Simulation summary

We ran GGA-PBEsol on Ba3MgO4 in R-3c and found that its G_Hill is 32.31 GPa, its Hill-averaged Young's modulus is 84.98 GPa, its c11 is 130.4 GPa, its c12 is 58.89 GPa, its c13 is 53.31 GPa and its c33 is 103.3 GPa.

We ran GGA-PBEsol on Li2ZnGeS4 in I-42m and found that its G_Hill is 20.52 GPa, its Hill-averaged Young's modulus is 53.95 GPa, its c11 is 70.41 GPa, its c12 is 49.68 GPa and its c13 is 34.03 GPa.

When LiAlS2 in P-3m1 is calculated with PET-OMAD-S (machine-learned potential), the G_Hill is 40.42 GPa, the Hill-averaged Young's modulus is 100.1 GPa, the c11 is 157.6 GPa, the c12 is 44.73 GPa, the c13 is 17.02 GPa and the c33 is 115.2 GPa.

When V2Ir3Sn in P4/mmm is calculated with HSE06 (remark: doubtful: the cell is unstable against strain in DFT), the G_Hill is 38.39 GPa, the Hill-averaged Young's modulus is 109.8 GPa, the c11 is 438.4 GPa, the c12 is 182.3 GPa, the c13 is 180.8 GPa and the c33 is 404.8 GPa.

We ran GGA-PBEsol on BaCaF4 in I4_1/amd and found that its G_Hill is 27.69 GPa, its Hill-averaged Young's modulus is 73.57 GPa, its c11 is 122.8 GPa, its c12 is 54.07 GPa and its c13 is 44.75 GPa.

When LaScIn4 in P6/mmm is calculated with GGA-PBEsol, the G_Hill is 33.60 GPa, the Hill-averaged Young's modulus is 85.70 GPa, the c11 is 101.2 GPa, the c12 is 55.29 GPa, the c13 is 41.04 GPa and the c33 is 96.75 GPa.

We ran PET-OMAD-S (machine-learned potential) on VMo in Cmmm and found that its G_Hill is 61.57 GPa, its Hill-averaged Young's modulus is 168.7 GPa, its polycrystalline Poisson's ratio ν (Hill average) is 0.370, its aggregate compressional wave velocity VP is 5.879 km s⁻¹, its polycrystalline shear wave velocity is 2.669 km s⁻¹ and its Debye characteristic temperature from elastic data is 370.7 K.

When Sr2AgAs in R-3m is calculated with PET-OMat-S (machine-learned potential), the G_Hill is 15.15 GPa, the Hill-averaged Young's modulus is 37.65 GPa, the c11 is 50.98 GPa, the c12 is 16.00 GPa, the c13 is 16.06 GPa and the c33 is 29.24 GPa.